DFT results

Q: What does PBE0-D3(BJ)//ωB97X-D3(BJ) give for the gas-phase dissociative ionization e⁻ + NiClBr → NiCl + Br⁺ + 2 e⁻ (remark: not checked against measurements)?
A: The 0 K thermochemical limit for the reaction is 15.12 eV.

Task: estimate the PBEsol ΔSCF on HSE06 geometries result for a Si atom (bonded to 3 N at 1.76 to 1.82 Å; 1.6 Å from the defect's centre; 3.8 Å into the amorphous Si3N4 from the interface at the metal face (0001) of Al0.25Ga0.75N) at an N vacancy (charge -1; 3.4 Å into the amorphous Si3N4 from the interface at the metal face (0001) of Al0.25Ga0.75N) in a stack of Al0.25Ga0.75N capped with Si3N4 on its polar surfaces (remark: atoms' shifts narrowly missed their lab check; one small model of the interface; the frozen core made Si's shifts 12% too large in test molecules).
Answer: Si 2p chemical shift relative to the same atom in the absence of the defect -1.82 eV, initial-state term of ΔEB(Si 2p) relative to the same atom in the defect-free model -1.31 eV and final-state (screening) contribution to the Si 2p binding energy shift relative to the same atom in the defect-free structure -0.51 eV

Q: What does HSE06-D3(BJ)//r²SCAN+rVV10 give for the reaction O-H* + HfCp(NMe2)3 → O-Hf(C5H5)(NMe2)2* + HNMe2 (HfCp(NMe2)3 = (cyclopentadienyl)tris(dimethylamido)hafnium) at a full inhibitor layer of hexanethiol (bound by HexSH + OH* → C6H13S* + H2O; 4.2 per nm²) on amorphous HfO2 with 6.7 OH per nm² (1.19 nm² cell) (remark: not checked against measurements; from a constrained structure, not a true saddle; one patch of a glass that a learned potential made)?
A: The ΔETS (vs. separated reactants) is 4.33 eV, the energy barrier with respect to the adsorbed state is 5.04 eV and the change in transition-state energy due to the inhibitor (inhibited − uninhibited, most favorable site on each) is 6.08 eV.

Task: estimate the ωB97M-V//r²SCAN+rVV10 result for the reaction Li* + F* + Zn(C2H5)2(g) → Li(C2H5)* + ZnF(C2H5)(g) at a top Li atom (originally bonded to 5 F) on LiF(100) slab (in-plane supercell area: 1.18 nm2) (remark: not checked against measurements).
Answer: reaction energy of the ligand's uptake 2.52 eV

Q: What does r²SCAN+rVV10 give for the non-polar Pbcn phase of HfO2 with 6.25% of the cations replaced by Gd and 1.56% of the O sites vacant for charge compensation (unstressed, disorder represented by a single Hf30Gd2O63 quasirandom cell) (remark: not checked against measurements; 4f levels left out)?
A: The computed electronic band gap (counting any defect levels) is 3.87 eV.

Task: estimate the B2GP-PLYP-D3(BJ)//ωB97X-D3(BJ) result for the gas-phase dissociation Si(OMe)3(StBu) → Si(OMe)2(StBu) + OCH3 (remark: not checked against measurements).
Answer: bond strength (BDE, 0 K) 5.16 eV

Q: What does ωB97M-V//ωB97X-D3(BJ) give for the breakup of the free PO(OH)2⁻ ion into separated PO(OH) and OH⁻ fragments (remark: not checked against measurements)?
A: The dissociation energy at 0 K is 3.01 eV.

Q: What does CCSD(T)//ωB97X-D3(BJ) give for the gas-phase dissociative electron attachment e⁻ + pyridazine → C4H3N2⁻ (SMILES [c]1ccnnc1) + H (remark: not checked against measurements)?
A: The 0 K thermochemical limit for the reaction is 2.89 eV.

Task: estimate the HSE06 on r²SCAN+rVV10 geometries result for an unsupported 6-cation-layer ZrO2 (010) slab cleaved from the monoclinic P21/c phase (1-by-2 cell, both faces clean) (remark: not checked against measurements).
Answer: E_surf (mean of both faces) 1.29 J/m², relative energy with the bulk monoclinic (P21/c) phase set to zero 361.0 meV per cation and unsigned vacuum potential jump ΔV_vac between opposite faces 0.00 eV

Q: What does PBEsol on HSE06+D3(BJ) geometries give for the model's 31 O atoms bonded to four Hf in the amorphous HfO2 in a stack of amorphous HfO2 on monolayer WSe2 (remark: atoms' shifts narrowly missed their lab check; one small model of the interface)?
A: The mean initial-state ΔBE(O 1s) relative to the a-HfO2 interior average is 0.06 eV, the initial-state O 1s XPS shift (minimum, referenced to the average peak position inside the amorphous HfO2 film) is -0.65 eV and the highest initial-state contribution to the oxygen 1s binding-energy shift relative to the mean line inside the a-HfO2 is 0.61 eV.

Task: estimate the ωB97X-D3(BJ) result for gaseous TiCl3(OH) (name: trichloro(hydroxo)titanium).
Answer: Hirshfeld charge on Ti 0.50 e, Hirshfeld (stockholder) charge of each Cl atom -0.14 e and OH group charge (Hirshfeld) -0.09 e

Task: estimate the LAK ΔSCF on r²SCAN geometries result for an In atom (with a share of the trapped electrons; neighbours O at 2.14, 2.17, 2.19 and 2.54 Å; nearest metal Ga at 2.62 Å; 1.91 Å from the defect) at an O vacancy (charge 0; the missing O was bonded to 2 In and 1 Ga; nearest metals Ga at 1.9 Å, In at 1.9 Å, In at 2.4 Å, Zn at 3.3 Å and Zn at 3.4 Å) in low-density a-InGaZnO4 (ρ = 4.75 g/cm³) (remark: not checked against measurements; a learned potential made the glass; the structure isn't a minimum in HSE06).
Answer: In 3d binding energy relative to the average for indium in the defect-free film 0.14 eV

Task: estimate the transition-state theory on rev-vdW-DF2//r²SCAN+rVV10 (no better than guessing on published processes) result for the initial uptake of tetrakis(dimethylamido)hafnium after the inhibitor chlorotrimethylsilane (100 Pa; a full layer wherever it stays) on clean W(110) vs. amorphous HfO2 with 6.7 OH/nm² (10 Pa precursor partial pressure) (remark: this method missed its lab check on sticking probabilities; first steps on ideal surfaces, not a film's selectivity; one patch of a glass that a learned potential made; this approach missed its lab check on selectivity; uptake on HfO2 is rough; uptake on W(110) may be too high).
Answer: log10 of the ratio of the uptake rate on W(110) to that on HfO2 at 150 °C -11.2 and log10 of the ratio of the uptake rate on W(110) to that on HfO2 at 250 °C -11.1

Q: What does PBEsol on r²SCAN+rVV10 geometries give for SrTiO3 perovskite ((110) film at +3% biaxial strain, space group Cc, pseudocubic axes a ≤ b) (remark: not checked against measurements)?
A: The average a-axis dynamical effective charge of strontium is 2.54 e, the average Born effective charge of Sr along the b axis is 2.54 e, the average Born effective charge of Sr along the c axis is 2.60 e, the average a-axis dynamical effective charge of titanium is 6.61 e, the average Born effective charge of Ti along the b axis is 6.61 e and the average Born effective charge of Ti along the c axis is 5.91 e.

Q: What does dielectric-dependent range-separated hybrid r²SCAN give for substitutional O on the Bi site in freestanding BiOCl monolayer (remark: the defect holds the carrier little better than the perfect sheet does; one charge is never the lowest in HSE06 (negative U); such values missed their lab check)?
A: The trap level Et − Ev (1+/0) is 0.51 eV, the trap depth Ec − Et (1+/0) is 4.42 eV and the vacuum-aligned ε(+1/0) is -8.30 eV.

Q: What does r2SCAN give for a Zn atom (neighbours O at 1.95, 1.98, 2.01 and 2.04 Å; nearest metal Ga at 3.01 Å; 3.17 Å from the defect) at interstitial H (charge 0; as H on metal; nearest metals Zn at 1.6 Å, Ga at 2.6 Å, Zn at 3.2 Å, Ga at 3.4 Å and In at 3.4 Å) in amorphous In-Ga-Zn-O (In:Ga:Zn = 1:2:1) (remark: a learned potential made the glass; the structure isn't a minimum in HSE06; the isotropic part lacks core polarization; this form is never the stable one in HSE06)?
A: The Fermi contact term a_iso for ⁶⁷Zn is -7.0 MHz, the ⁶⁷Zn HFC tensor principal value of least magnitude is -6.2 MHz, the ⁶⁷Zn hyperfine coupling Ayy (intermediate-magnitude principal value) is -6.9 MHz and the principal ⁶⁷Zn hyperfine coupling constant of largest magnitude is -7.9 MHz.

Task: estimate the HSE06 result for the S divacancy (both sites in one atomic plane) in a puckered SnS monolayer in vacuum (remark: one charge is never the lowest in HSE06 (negative U); an unsure charge correction; such values missed their lab check).
Answer: trap level Et − Ev (2+/1+) 0.86 eV, trap depth Ec − Et (2+/1+) 1.38 eV and vacuum-aligned ε(+2/+1) -4.36 eV

Task: estimate the LAK on r²SCAN geometries result for an O atom (bonded to 1 In and 2 Zn; 2.65 Å from the defect) at an O vacancy (charge +2; the missing O was bonded to 2 In and 2 Zn; nearest metals In at 2.2 Å, Zn at 2.2 Å, Zn at 2.2 Å, In at 2.3 Å and Zn at 3.6 Å) in amorphous In-Ga-Zn-O (In:Ga:Zn = 5:1:6) (remark: such values missed their lab check; a learned potential made the glass; includes a lasting rearrangement of the glass).
Answer: nuclear quadrupole coupling constant C_Q of ¹⁷O 4.11 MHz

Task: estimate the PBEsol result for MoRhP (Pnma) (r2SCAN structure, axes b < a < c).
Answer: ballistic conductance per unit area across the (001) plane 0.217 ×10¹⁵ S/m², ballistic conductance per unit area across the (100) plane 0.240 ×10¹⁵ S/m², ballistic conductance per unit area across the (010) plane 0.390 ×10¹⁵ S/m², ballistic conductance per unit area across the (110) plane 0.348 ×10¹⁵ S/m², ballistic conductance per unit area across the (101) plane 0.240 ×10¹⁵ S/m² and ballistic conductance per unit area across the (011) plane 0.358 ×10¹⁵ S/m²

Task: estimate the transition-state theory on r²SCAN+rVV10 (no better than guessing on published processes) result for the initial uptake of Mo(CO)6 after the inhibitor pyridine (100 Pa; a layer with a one-molecule gap in each cell wherever it stays) on bare Mo(110) versus amorphous Si3N4 with 4.3 NH2 and 4.3 NH per nm² (10 Pa precursor partial pressure) (remark: this method missed its lab check on sticking probabilities; first steps on ideal surfaces, not a film's selectivity; one patch of a glass that a learned potential made; the slab has a lower form; this approach missed its lab check on selectivity; uptake on Mo(110) is rough).
Answer: log10 of the ratio of the uptake rate on Mo(110) to that on Si3N4 at 150 °C 11.7, log10 of the ratio of the uptake rate on Mo(110) to that on Si3N4 at 250 °C 9.7 and log10 of the ratio of the uptake rate on Mo(110) to that on Si3N4 at 350 °C 8.0

Q: What does r²SCAN+rVV10 give for Sr4Ti3O10 (Ruddlesden-Popper) ((001) film at +2% biaxial strain, space group Aea2) (remark: not checked against measurements)?
A: The average Sr bond length is 2.715 angstrom, the shortest Sr bond length is 2.458 angstrom, the ECoN(Sr) is 10.0, the largest deviation of Sr from its ideal lattice site is 0.11 angstrom, the average Ti bond length is 1.954 angstrom and the shortest Ti bond length is 1.886 angstrom.

Task: estimate the HSE06 ΔSCF on r²SCAN+rVV10 geometries result for an N atom (in C10H31N5Ta; bonded to 2 C and Ta; one of 4 alike) of reacted Ta(NMe2)5 (turned into C10H31N5Ta (with H from the slab, on O)) on amorphous Al2O3 with 7.2 OH per nm² (coverage 0.45 per nm²) (remark: its lab check passed, but had no case like this; one small patch, and a learned potential made the glass; the surface is metastable, as it has a lower form; other products may be lower).
Answer: N 1s core ionization energy (relative to the vacuum level of the surface with no adsorbate, calibrated using one experimental peak) 402.95 eV

Q: What does PBEsol give for MoSi2-type Zr2Pd (I4/mmm) (r2SCAN structure)?
A: The ballistic conductance per unit area across the (001) plane is 0.559 ×10¹⁵ S/m², the ballistic conductance per unit area across the (100) plane is 0.607 ×10¹⁵ S/m², the ballistic conductance per unit area across the (110) plane is 0.592 ×10¹⁵ S/m², the ballistic conductance per unit area across the (101) plane is 0.602 ×10¹⁵ S/m² and the ballistic conductance per unit area across the (111) plane is 0.592 ×10¹⁵ S/m².

Task: estimate the LAK ΔSCF on r²SCAN geometries result for a hydroxyl's O at interstitial H (charge +1) in amorphous indium zinc oxide with an atomic In:Zn ratio of 5:1 (remark: a learned potential made the glass; without the cell's charged background, about 0.2 eV higher per unit of positive charge).
Answer: avg. ΔBE(O 1s) (8 sites, vs. mean O BE of the defect-free film) 1.82 eV, O 1s chemical shift with respect to the average O 1s binding energy in the defect-free film, lowest of 8 sites 1.35 eV and ΔBE(O 1s) relative to the O mean in the defect-free film (max of 8 sites) 2.39 eV

Task: estimate the rev-vdW-DF2 result for OH on Mo(111) (periodic surface cell of 1.2 square nanometres).
Answer: average formation energy per adsorbed species at 0.8 per square nanometre, relative to H2O and H2 in the gas phase -1.27 eV, average formation energy per adsorbed species at 3.3 per square nanometre, relative to H2O and H2 in the gas phase -1.41 eV, average formation energy per adsorbed species at 5.8 per square nanometre, relative to H2O and H2 in the gas phase -1.38 eV, average formation energy per adsorbed species at 7.5 per square nanometre, relative to H2O and H2 in the gas phase -1.39 eV, average formation energy per adsorbed species at 9.2 per square nanometre, relative to H2O and H2 in the gas phase -1.33 eV and average formation energy per adsorbed species at 11.6 per square nanometre, relative to H2O and H2 in the gas phase -1.18 eV

Q: What does RPBE ΔSCF on r²SCAN+rVV10 geometries give for a C atom (bonded to 2 H and 2 C) of intact adsorbed EtCOOH on bare TiN(100) (coverage 0.86 per nm²) (remark: not checked against measurements; at best metastable, as a reacted form is lower; the hole is probably overscreened in this small cell; a charge-transfer final state, so the main line may lie higher)?
A: The core-level C 1s binding-energy shift (relative to C bonded to 2 H and 2 C in gaseous EtCOOH, after adding the adsorbate-free surface's work function) is -1.90 eV.

Task: estimate the r2SCAN result for V_O–H complex near the a-Al2O3/a-InGa3Zn2O8 interface (at a depth of 1.2 Å in amorphous Al2O3 from interface 1) (remark: one site in one model; not checked against measurements).
Answer: binding energy of H relative to a free H atom (positive if bound), charge state 0 before and after binding 1.50 eV

Task: estimate the r²SCAN+rVV10 on rescaled PBEsol geometries result for the type-B ledge (close-packed, with a triangular microfacet as its riser) on the (111)-oriented surface of cubic Cu (No. 225) (no reconstruction, monolayer-high, from the (775) vicinal surface with 13.8 Å wide terraces) (remark: this method missed its lab check).
Answer: ledge formation energy per edge repeat unit 313 meV and formation energy per unit length of step edge 123.8 meV/Å

Q: What does r2SCAN give for W (Im-3m) (under a constant hydrostatic pressure of 8 GPa, in tension along [100], other stresses relaxed, stress and strain counted from the hydrostatic state)?
A: The true axial stress σt under 1% tensile strain is 4.75 GPa, the true axial stress σt under 2.5% tensile strain is 11.3 GPa, the true axial stress σt under 5% tensile strain is 20.3 GPa, the true axial stress σt under 7.5% tensile strain is 27.4 GPa, the true axial stress σt under 10% tensile strain is 31.8 GPa and the true axial stress σt under 12.5% tensile strain is 33.4 GPa.

Task: estimate the optB88-vdW//rev-vdW-DF2 result for the surface dissociation step AlHCl* + * → AlCl* + H* on Al/Sc-terminated Al3Sc(111) (remark: this method puts whole depositions too far uphill).
Answer: ΔrE for separately adsorbed species -0.08 eV

Q: What does PBEsol on HSE06 geometries give for the model's 110 Si atoms bonded to four Si in the Si in a stack of SiO2 on Si(001) (model 2) (remark: atoms' shifts narrowly missed their lab check; one small model of the interface; the frozen core made Si's shifts 12% too large in test molecules)?
A: The avg. initial-state Si 2p CLS vs. mean BE of interior Si is -0.01 eV, the min ΔEB(Si 2p, initial state) relative to the Si interior mean is -0.39 eV and the highest initial-state Si 2p XPS chemical shift from the mean peak position inside the silicon is 0.36 eV.

Q: What does HSE06 + transition-state theory with a kT/h prefactor give for a Si dangling bond (backed by three Si, a centre of the Pb family) near the interface of Si2N2O/Si(001) (0.8 Å into the Si from interface 1, total charge +1, reaction: among the atoms of Si-H + H in a bond of the channel, a step that breaks Si-H and forms Si-Si and H-H) (remark: one path at one site in one model; a more direct path may be much lower; the H2 is bound to the site; this method missed its lab check)?
A: The lg(kf/s⁻¹), ZPE-corrected, at 125 °C is -0.8, the lg(kf/s⁻¹), ZPE-corrected, at 400 °C is 5.0, the log10(k_rev/s⁻¹) with zero-point energy correction at 125 °C is 6.4 and the log10(k_rev/s⁻¹) with zero-point energy correction at 400 °C is 9.3.